DFT results

compound, space group, case, experiment, theory, result
GaS, R-3m, -, -, LDA, lowest optical phonon at the zone centre (negative if imaginary) 72.91 cm⁻¹
ZrTiO4, P21212, "-1.5% biaxial strain in the (010) plane, other dimensions held", "ZrTiO4 (Pbcn): refractive index = 2.2 (film, at 500 nm)", PBE, lowest optical phonon at the zone centre (negative if imaginary) 117.5 cm⁻¹; mean electronic relative permittivity 6.221; long-wavelength refractive index (mean over directions) 2.494
ordered Cd0.75Zn0.25, Pm-3m, -, -, SevenNet-l3i5 (machine-learned potential), lowest optical phonon at the zone centre (negative if imaginary) 54.83 cm⁻¹
InBSb2, P-4m2, +1% isotropic strain within the (001) plane, -, PBE, lowest optical phonon at the zone centre (negative if imaginary) 44.77 cm⁻¹
PtO2, -, "sheet, +0.8% biaxial strain in its plane", -, PW91, lowest optical phonon at the zone centre (negative if imaginary) 473.5 cm⁻¹
SnCdS2, P4/mmm, under uniaxial strain of +3% in the [100] direction, -, r2SCAN, lowest optical phonon at the zone centre (negative if imaginary) -37.59 cm⁻¹
PdPtSe2, P-3m1, -, -, PBEsol, lowest optical phonon at the zone centre (negative if imaginary) 56.25 cm⁻¹
SrRuO2S, P4/mmm, -, -, MACE-MPA-0 (machine-learned potential), lowest optical phonon at the zone centre (negative if imaginary) -179.9 cm⁻¹